Simulation summary

Within B3LYP-D4/C-PCM with no outer waters, aqueous [Ni(C2H3O3)(H2O)4]⁺ (octahedral, triplet, ligand bound by 1 alcohol OH and 1 carboxyl O, protonated at coordinated alcohol O; ligand, in any protonation state: glycolate) is found to have a O-H bond length of the most positive H of 0.971 Å, a zero-point energy of 408.0 kJ/mol and a coordination number of Ni of 6.

Within B3LYP-D4/C-PCM with no outer waters, [GeF5(OH)]2- in aqueous media (octahedral, S = 0) is found to have a O-H bond length of the most positive H of 0.968 Å, a zero-point energy of 62.1 kJ/mol and a coordination number of Ge of 6.

aqueous [Ru(C7H6N2)(OH)(H2O)4]²⁺ (octahedral, doublet, ligand bound by 1 ring N, protonated at ring N; ligand, in any protonation state: benzimidazole) was studied in B3LYP-D4/C-PCM with no outer waters, where its O-H bond length of the most positive H equals 0.972 Å, its zero-point energy equals 623.3 kJ/mol and its coordination number of Ru equals 6.

[Ni(C10H12N2O8)(H2O)]2- in aqueous media (octahedral, triplet, ligand bound by 2 amine N and 3 carboxyl O; ligand, in any protonation state: ethylenediaminetetraacetate) was studied in B3LYP-D4/C-PCM with no outer waters (remark: a species may have a lower form), where its O-H bond length of the most positive H equals 0.969 Å, its zero-point energy equals 690.5 kJ/mol and its coordination number of Ni equals 6.

Within B3LYP-D4/C-PCM with no outer waters, [Cu(C3H2O4)(H2O)2]- in aqueous media (T-shaped, singlet, ligand bound by 1 carboxyl O; ligand, in any protonation state: malonate) is found to have a O-H bond length of the most positive H of 0.972 Å, a zero-point energy of 267.8 kJ/mol and a coordination number of Cu of 3.

aqueous-phase [Ni(OH)(H2O)5]+ (oct., spin mult. 3) was studied in B3LYP-D4/C-PCM with no outer waters, where its O-H bond length of the most positive H equals 0.971 Å, its zero-point energy equals 353.0 kJ/mol and its coordination number of Ni equals 6.

[Mn(OH)4(H2O)2]- in aqueous media (OC-6 geometry, quintet) was studied in B3LYP-D4/C-PCM with no outer waters (remark: a structure keeps a stray imaginary mode), where its O-H bond length of the most positive H equals 0.970 Å, its zero-point energy equals 256.8 kJ/mol and its coordination number of Mn equals 6.

aqueous [Ga(C3H4N2)(H2O)5]³⁺ (octahedral, singlet, ligand bound by 1 ring N, protonated at ring N; ligand, in any protonation state: pyrazole) was studied in B3LYP-D4/C-PCM with no outer waters, where its O-H bond length of the most positive H equals 0.974 Å, its zero-point energy equals 526.1 kJ/mol and its coordination number of Ga equals 6.

Within B3LYP-D4/C-PCM with no outer waters, aqueous [Al(NO2)(H2O)5]²⁺ (octahedral, singlet, ligand bound by 1 O; ligand, in any protonation state: nitrite) is found to have a O-H bond length of the most positive H of 0.973 Å, a zero-point energy of 361.2 kJ/mol and a coordination number of Al of 6.

the neutral complex [Zn(C3H2O4)(H2O)4] in water (octahedral, singlet, ligand bound by 2 carboxyl O; ligand, in any protonation state: malonate) was studied in B3LYP-D4/C-PCM with no outer waters, where its O-H bond length of the most positive H equals 0.971 Å, its zero-point energy equals 397.0 kJ/mol and its coordination number of Zn equals 6.

Within B3LYP-D4/C-PCM with no outer waters, aqueous [Fe(C2H5NO2)(OH)(H2O)4]²⁺ (octahedral, sextet, ligand bound by 1 carboxyl O, protonated at amine N; ligand, in any protonation state: glycinate) is found to have a O-H bond length of the most positive H of 0.972 Å, a zero-point energy of 510.7 kJ/mol and a coordination number of Fe of 6.

Within B3LYP-D4/C-PCM with no outer waters, aqueous-phase [Zn(C3H6NO3)(H2O)4]+ (octahedral, singlet, ligand bound by 1 amine N and 1 carboxyl O, protonated at alcohol O; ligand, in any protonation state: L-serinate) is found to have a O-H bond length of the most positive H of 0.971 Å, a zero-point energy of 529.1 kJ/mol and a coordination number of Zn of 6.

Within B3LYP-D4/C-PCM with no outer waters, aqueous C6H15NO3 (singlet, protonated at alcohol O ×3; ligand, in any protonation state: triethanolamine) is found to have a O-H bond length of the most positive H of 0.968 Å and a zero-point energy of 579.6 kJ/mol.

Within B3LYP-D4/C-PCM with no outer waters, aqueous-phase [Co(H2NSO3)(H2O)5]+ (octahedral, quartet, ligand bound by 1 amide N; ligand, in any protonation state: sulfamate) is found to have a O-H bond length of the most positive H of 0.971 Å, a zero-point energy of 434.9 kJ/mol and a coordination number of Co of 6.

Within B3LYP-D4/C-PCM with no outer waters, the neutral complex [Co(HO2)2(H2O)3] in water (trigonal bipyramidal, quartet, ligand bound by 2 O, protonated at O ×2; ligand, in any protonation state: peroxide) is found to have a O-H bond length of the most positive H of 0.971 Å, a zero-point energy of 279.1 kJ/mol and a coordination number of Co of 5.

aqueous [Cu(NO3)(H2O)3] (tetrahedral, singlet, ligand bound by 1 O; ligand, in any protonation state: nitrate) was studied in B3LYP-D4/C-PCM with no outer waters, where its O-H bond length of the most positive H equals 0.971 Å, its zero-point energy equals 228.2 kJ/mol and its coordination number of Cu equals 4.